Calculated properties

* hexagonal Au<sub>3</sub>BiCa<sub>2</sub> [P6/mmm], titanium dopant on a calcium site (next to 12 Au and 2 Ca), substitution level 1/12: r2SCAN meta-GGA lattice constant a 9.635 Å, lattice constant c 3.547 Å, mean distance from the doped site to its 14 nearest neighbours 3.157 Å, change in volume per atom -1.552 %
* orthorhombic Fe<sub>5</sub>Ir [Cmmm]: HSE06 hybrid DFT (remark: doubtful: it includes the strain energy of another functional's geometry) formation energy -0.13 eV per atom
* trigonal Mg<sub>4</sub>NbO<sub>9</sub>Ta [P3c1]: DFT (PBEsol) energy of mixing from Mg4Ta2O9 and Mg4Nb2O9 in the P-3c1 structure -0.493 meV/atom
* trigonal Pb<sub>2</sub>SSnTe<sub>2</sub> [P3m1], (11-20) slab, slab thickness = 6.6 Å: MS1 calculated band gap 0.72 eV
* trigonal Au<sub>3</sub>Ni<sub>2</sub>PdSn<sub>6</sub> [P-3m1], (10-10) slab, slab thickness = 10.7 Å: HSE06 hybrid DFT calculated band gap 0.00 eV
* NbFeP [Pnma]: r2SCAN meta-GGA density 7.913 g/cm³, mean distance to the nearest neighbour 2.346 Å, lattice constant a 6.120 Å, lattice constant b 3.576 Å, lattice constant c 6.893 Å, mean distance from Nb to its 16 nearest neighbours 2.848 Å
* monoclinic BrC<sub>4</sub>IK<sub>2</sub>N<sub>4</sub> [C2/m]: DFT (PBEsol) volume 24.6 Å³ per atom
* cubic Ca<sub>6</sub>O<sub>8</sub>Pt [Fm-3m], neutral oxygen monovacancy (6-fold site), simulation box of 30 atoms: DFT (PBEsol) (remark: doubtful: the moment doesn't fit the electron count, so bands are partly filled on this k-mesh) reflectance at 589 nm 16.36 %, refractive index at 589 nm 2.306, extinction coefficient at 589 nm 0.315, refractive index at 193 nm 1.543, extinction coefficient at 193 nm 0.710
* cubic MoNbW<sub>2</sub> [F-43m], (110) slab, slab thickness = 4.5 Å: WC (remark: doubtful) density of states within about 0.2 eV of the Fermi level 0.890 states/eV per atom
* KMg4Sb3 [P4/mmm], Ag substituting for Mg, 1 in 16: HSE06 hybrid DFT calculated widest gap near the Fermi level 0.706 eV, largest spin moment on one atom 0.256 μB
* TaNi3, (0001) film, about 13 Å thick, with Cu for the outermost Ni: DFT-LDA work function 4.89 eV
* hexagonal cobalt carbodiimide [P6<sub>3</sub>/mmc], neutral antisite nitrogen on the carbon sublattice, simulation box of 32 atoms: DFT (PBEsol) density of states within about 0.4 eV of the Fermi level 0.415 states/eV per atom
* FrICl2(11-20) surface [R-3m], 9.5 Å film: HSE06 hybrid DFT calculated band gap 3.37 eV
* ScHf4N4 [I4/m]: DFT (PBEsol) density of states within about 0.4 eV of the Fermi level 0.337 states/eV per atom
* ilmenite-type magnesium metagermanate, (10-11) slab, slab thickness = 12.3 Å: vdW-DF-cx ionization potential 6.03 eV
* hexagonal Cr<sub>2</sub>N<sub>5</sub>W<sub>3</sub> [P-6m2], neutral tungsten monovacancy (site 1 of 2), 40-atom simulation cell, with respect to the elemental phases: r2SCAN meta-GGA formation energy -1.30 eV
* Ti2WTa2C5 [R3m]: OFR2 density of states within about 0.4 eV of the Fermi level 0.312 states/eV per atom
* trigonal Ca<sub>2</sub>MgO<sub>3</sub> [P-3m1], sulfur dopant on an oxygen site (next to 3 Ca and 3 Mg), substitution level 1/12: MACE-MPA-0 (machine-learned potential) substitution energy 3.66 eV
* orthorhombic calcium titanate, phosphorus dopant on an oxygen site (5-fold site), substitution level 1/24: DFT (PBEsol) net spin moment of the cell 1 μB, largest spin moment on one atom 0.381 μB
* cubic cesium hexabromouranate(IV) [Fm-3m], (111) slab, slab thickness = 19.1 Å: r2SCAN meta-GGA (remark: doubtful: the run may have ended in a false, metastable or unconverged electronic or spin state) net magnetic moment 0.00 μB per atom
* SrIrNiSb2, (100) film, about 11 Å thick (on the ordered crystal's own axes), with Rh for the outermost Ir: DFT (PBEsol) work function 3.96 eV
* Y6C2PS3 [C2/m]: vdW-DF2 density of states within about 0.4 eV of the Fermi level 0.182 states/eV per atom
* orthorhombic AlGa<sub>3</sub>InP<sub>5</sub> [Imm2]: PET-MAD-S 1.6 (machine-learned potential) bulk modulus 76 GPa
* hexagonal GePt<sub>2</sub>Y [P6<sub>3</sub>/mmc]: r2SCAN meta-GGA density of states within about 0.2 eV of the Fermi level 0.402 states/eV per atom
* U2Ir2In [P4/mbm]: r2SCAN meta-GGA density of states within about 0.2 eV of the Fermi level 1.163 states/eV per atom, spin polarisation near the Fermi level 42.30 %, largest spin moment on one atom 1.805 μB
* tetragonal As<sub>2</sub>CaK<sub>2</sub>Mg [P-4m2], silicon dopant on an arsenic site, substitution level 1/8: DFT (PBEsol) net spin moment of the cell 1 μB, largest spin moment on one atom 0.412 μB
* orthorhombic BaCuGa<sub>2</sub> [Cmcm]: WC (remark: doubtful: it includes the strain energy of another functional's geometry) formation energy -0.38 eV per atom
* trigonal ClCs<sub>3</sub>F<sub>2</sub> [P-3m1], (10-10) slab, slab thickness = 3.8 Å: HSE06 hybrid DFT ionization potential 6.12 eV
* orthorhombic ordered Mg<sub>0.5</sub>Cd<sub>0.5</sub>S [Pna2<sub>1</sub>], (100) slab, slab thickness = 10.6 Å: r2SCAN meta-GGA surface energy 0.53 J/m²
* Ge4Sn4Se3STe4 [Pm]: HSE06 hybrid DFT calculated band gap 0.37 eV
* monoclinic Ag<sub>2</sub>O<sub>6</sub>TeZn<sub>2</sub> [C2/m]: DFT-LDA (remark: doubtful: it includes the strain energy of another functional's geometry) formation energy -1.16 eV per atom
* monoclinic AlI<sub>4</sub>Tl [P2<sub>1</sub>/c], neutral copper interstitial, simulation box of 24 atoms: DFT-LDA (remark: doubtful) net spin moment of the cell 0.310 μB, largest spin moment on one atom 0.033 μB